First-principles data

crystal & case & theory & result \\
\hline
first transition state in the aqueous cleavage of the Si-N bond of Si(SiH3)3-NHSiH3 (a cluster model of silicon-rich nitride) by HF2⁻ & 3 further explicit waters, etchant at 1 mol/L, associative path; at this point: Si-F forms and H transfer & ωB97M-V/SMD//B3LYP-D4 & Wiberg bond index of the Si–N bond to the leaving group 0.58; central Si atomic charge (IAO) 0.41 e; net atomic charge of the leaving N from IAO population analysis -1.04 e; Wiberg bond index of the forming Si–F bond 0.19 \\
first intermediate of F⁻ attack on the Si-N bond of the silicon nitride cluster model SiF$_3$-N(SiH$_3$)$_2$ in aqueous solution & 2 further explicit waters, etchant at 1 mol/L, associative path; at this point: adduct & ωB97M-V/SMD//B3LYP-D4 & Wiberg bond index of the Si–N bond to the leaving group 0.74; central Si atomic charge (IAO) 1.99 e; net atomic charge of the leaving N from IAO population analysis -1.33 e \\
the third intermediate in the aqueous cleavage of the Si-N bond of SiF3-N(SiH3)2 (a cluster model of silicon nitride) by OH⁻ & 6 further explicit waters, etchant at 1 mol/L, associative path; at this point: adduct & ωB97M-V/SMD//B3LYP-D4 & Wiberg bond index of the Si–N bond to the leaving group 0.36; central Si atomic charge (IAO) 1.91 e; net atomic charge of the leaving N from IAO population analysis -1.10 e \\
third transition state in the aqueous cleavage of the Si-N bond of Si(NHSiH3)F2-NHSiH3 (a cluster model of silicon nitride) by F⁻ with NH4⁺ & 3 further explicit waters, etchant at 1 mol/L, its parts already together, associative path; at this point: Si-O forms & ωB97M-V/SMD//B3LYP-D4 & Wiberg bond index of the Si–N bond to the leaving group 0.48; central Si atomic charge (IAO) 1.93 e; net atomic charge of the leaving N from IAO population analysis -0.93 e; Wiberg bond index of the forming Si–O bond 0.10 \\
second activated complex formed as HF splits the silicon–nitrogen bond of SiF$_3$-N(CH$_3$)SiH$_3$ (a cluster mimicking SiCN) in aqueous solution & 3 further explicit waters, etchant at 1 mol/L, associative path; at this point: H transfer & ωB97M-V/SMD//B3LYP-D4 & Wiberg bond index of the Si–N bond to the leaving group 0.63; central Si atomic charge (IAO) 2.02 e; net atomic charge of the leaving N from IAO population analysis -0.94 e \\
intermediate in the aqueous cleavage of the Si-N bond of Si(CH3)(OH)2-NHSiH3 (a cluster model of SiCN) by HF with HCl & 3 further explicit waters, etchant at 1 mol/L, its parts already together, associative path; at this point: adduct & ωB97M-V/SMD//B3LYP-D4 & Wiberg bond index of the Si–N bond to the leaving group 0.35; central Si atomic charge (IAO) 1.81 e; net atomic charge of the leaving N from IAO population analysis -0.95 e; Wiberg bond index (WBI) for the new Si-F bond 0.51 \\
the third transition state in the aqueous cleavage of the Si-N bond of Si(NH2)F2-N(SiH3)2 (a cluster model of silicon nitride) by water (helped by NH3) & 3 further explicit waters, etchant at 1 mol/L, associative path; at this point: H transfer & ωB97M-V/SMD//B3LYP-D4 & Wiberg bond index of the Si–N bond to the leaving group 0.71; central Si atomic charge (IAO) 1.89 e; net atomic charge of the leaving N from IAO population analysis -1.32 e \\
transition state 2 of the Si(OH)$_3$-NH$_2$ + HF$_2$⁻ reaction in water (Si-N cleavage, silicon nitride cluster model) & 4 further explicit waters, etchant at 1 mol/L, associative path; at this point: Si-N breaks & ωB97M-V/SMD//B3LYP-D4 & Wiberg bond index of the Si–N bond to the leaving group 0.23; central Si atomic charge (IAO) 1.93 e; net atomic charge of the leaving N from IAO population analysis -0.80 e \\
third TS of HF$_2$⁻-induced Si–N bond scission in aqueous Si(OH)$_3$-NH$_2$ (a molecular model of silicon nitride) & 1 further explicit water, etchant at 1 mol/L, associative path; at this point: Si-N breaks & ωB97M-V/SMD//B3LYP-D4 & Wiberg bond index of the Si–N bond to the leaving group 0.23; central Si atomic charge (IAO) 1.93 e; net atomic charge of the leaving N from IAO population analysis -0.82 e \\
third transition state in the aqueous cleavage of the Si-N bond of Si(OSiH3)3-NHSiH3 (a cluster model of silicon oxynitride) by H2PO4⁻ & 3 further explicit waters, etchant at 1 mol/L, associative path; at this point: Si-N breaks & ωB97M-V/SMD//B3LYP-D4 & Wiberg bond index of the Si–N bond to the leaving group 0.19; central Si atomic charge (IAO) 1.88 e; net atomic charge of the leaving N from IAO population analysis -0.97 e \\
the first transition state in the aqueous cleavage of the Si-N bond of Si(NHSiH3)2(NH2)-NH2 (a cluster model of silicon nitride) by HF with HCl & 3 further explicit waters, etchant at 1 mol/L, its parts already together, associative path; at this point: Si-F forms & ωB97M-V/SMD//B3LYP-D4 & Wiberg bond index of the Si–N bond to the leaving group 0.59; central Si atomic charge (IAO) 1.79 e; net atomic charge of the leaving N from IAO population analysis -0.79 e; Wiberg bond index of the forming Si–F bond 0.10 \\
the first intermediate in the aqueous cleavage of the Si-N bond of SiF3-N(CH3)SiH3 (a cluster model of SiCN) by HF with H3O⁺ & 3 further explicit waters, etchant at 1 mol/L, its parts already together, associative path; at this point: adduct & ωB97M-V/SMD//B3LYP-D4 & Wiberg bond index of the Si–N bond to the leaving group 0.69; central Si atomic charge (IAO) 2.00 e; net atomic charge of the leaving N from IAO population analysis -1.00 e \\
fourth intermediate in the aqueous cleavage of the Si-N bond of Si(NH2)2-NH in the ring Si(NH2)2NH(SiH2NH)3 (a cluster model of silicon nitride) by HF with H3O⁺ & 3 further explicit waters, etchant at 1 mol/L, its parts already together, associative path; at this point: adduct & ωB97M-V/SMD//B3LYP-D4 & Wiberg bond index of the Si–N bond to the leaving group 0.46; central Si atomic charge (IAO) 1.76 e; net atomic charge of the leaving N from IAO population analysis -0.94 e \\
second transition state for Si-N bond cleavage in the silicon nitride cluster model Si(NH$_2$)$_2$(OH)-NHSiH$_3$ by H$_3$PO$_4$ in water & 3 further explicit waters, etchant at 1 mol/L, associative path; at this point: 2 H transfers & ωB97M-V/SMD//B3LYP-D4 & Wiberg bond index of the Si–N bond to the leaving group 0.78; central Si atomic charge (IAO) 1.77 e; net atomic charge of the leaving N from IAO population analysis -1.18 e \\
fourth transition state in the aqueous cleavage of the Si-N bond of Si(NH2)2-NH in the ring Si(NH2)2NH(SiH2NH)3 (a cluster model of silicon nitride) by water (helped by H3PO4) & 3 further explicit waters, etchant at 1 mol/L, associative path; at this point: H transfer & ωB97M-V/SMD//B3LYP-D4 & Wiberg bond index of the Si–N bond to the leaving group 0.63; central Si atomic charge (IAO) 1.69 e; net atomic charge of the leaving N from IAO population analysis -1.15 e \\
intermediate in the aqueous cleavage of the Si-N bond of Si(NHSiH3)(NH2)2-NH2 (a cluster model of silicon nitride) by HF2⁻ with NH4⁺ & 3 further explicit waters, etchant at 1 mol/L, its parts already together, associative path; at this point: adduct & ωB97M-V/SMD//B3LYP-D4 & Wiberg bond index of the Si–N bond to the leaving group 0.42; central Si atomic charge (IAO) 1.77 e; net atomic charge of the leaving N from IAO population analysis -0.78 e; Wiberg bond index (WBI) for the new Si-F bond 0.47 \\
SiCN cluster model Si(OH)$_3$-N(CH$_3$)SiH$_3$ in the intermediate state of its Si–N bond-breaking reaction with H$_3$PO$_4$ in water & 3 further explicit waters, etchant at 1 mol/L, associative path; at this point: adduct & ωB97M-V/SMD//B3LYP-D4 & Wiberg bond index of the Si–N bond to the leaving group 0.38; central Si atomic charge (IAO) 1.85 e; net atomic charge of the leaving N from IAO population analysis -0.79 e \\
intermediate II of the aqueous-phase hydrolysis of Si–N in SiF$_3$–NHSiH$_3$ (silicon nitride cluster) & 1 further explicit water, in pure water, associative path; at this point: adduct & ωB97M-V/SMD//B3LYP-D4 & Wiberg bond index of the Si–N bond to the leaving group 0.42; central Si atomic charge (IAO) 2.01 e; net atomic charge of the leaving N from IAO population analysis -0.95 e; Wiberg bond index (WBI) for the new Si-O bond 0.76 \\
the first transition state in the aqueous cleavage of the Si-N bond of Si(NH2)3-NH2 (a cluster model of silicon nitride) by HF & 4 further explicit waters, etchant at 1 mol/L, associative path; at this point: Si-F forms & ωB97M-V/SMD//B3LYP-D4 & Wiberg bond index of the Si–N bond to the leaving group 0.53; central Si atomic charge (IAO) 1.75 e; net atomic charge of the leaving N from IAO population analysis -0.78 e; Wiberg bond index of the forming Si–F bond 0.17 \\
second transition state in the aqueous cleavage of the Si-N bond of Si(CH$_3$)$_2$(NH$_2$)-NHSiH$_3$ (a cluster model of SiCN) by HF$_2$⁻ with NH$_4$⁺ & 3 further explicit waters, etchant at 1 mol/L, its parts already together, associative path; at this point: H transfer & ωB97M-V/SMD//B3LYP-D4 & Wiberg bond index of the Si–N bond to the leaving group 0.64; central Si atomic charge (IAO) 1.62 e; net atomic charge of the leaving N from IAO population analysis -1.03 e \\
fourth transition state in the aqueous cleavage of the Si-N bond of SiF3-N(SiH3)2 (a cluster model of silicon nitride) by F⁻ & 2 further explicit waters, etchant at 1 mol/L, associative path; at this point: Si-N breaks & ωB97M-V/SMD//B3LYP-D4 & Wiberg bond index of the Si–N bond to the leaving group 0.14; central Si atomic charge (IAO) 2.00 e; net atomic charge of the leaving N from IAO population analysis -1.15 e \\
first intermediate in the aqueous cleavage of the Si-N bond of Si(NH2)(OH)2-N(SiH3)2 (a cluster model of silicon nitride) by HF with HCl & 3 further explicit waters, etchant at 1 mol/L, its parts already together, associative path; at this point: adduct & ωB97M-V/SMD//B3LYP-D4 & Wiberg bond index of the Si–N bond to the leaving group 0.71; central Si atomic charge (IAO) 1.86 e; net atomic charge of the leaving N from IAO population analysis -1.34 e; Wiberg bond index (WBI) for the new Si-F bond 0.49 \\
transition state 2 for aqueous-phase rupture of the Si–N bond by H₂O with NH$_3$ assistance in a SiH(OH)$_2$-NHSiH$_3$ cluster representing silicon nitride & 3 further explicit waters, etchant at 1 mol/L, associative path; at this point: H transfer & ωB97M-V/SMD//B3LYP-D4 & Wiberg bond index of the Si–N bond to the leaving group 0.50; central Si atomic charge (IAO) 1.58 e; net atomic charge of the leaving N from IAO population analysis -1.06 e \\
first intermediate in the aqueous cleavage of the Si-N bond of Si(NHSiH3)(NH2)2-NH2 (a cluster model of silicon nitride) by OH⁻ with N(CH3)4⁺ & 3 further explicit waters, etchant at 1 mol/L, its parts already together, associative path; at this point: adduct & ωB97M-V/SMD//B3LYP-D4 & Wiberg bond index of the Si–N bond to the leaving group 0.77; central Si atomic charge (IAO) 1.69 e; net atomic charge of the leaving N from IAO population analysis -1.03 e; Wiberg bond index (WBI) for the new Si-O bond 0.47 \\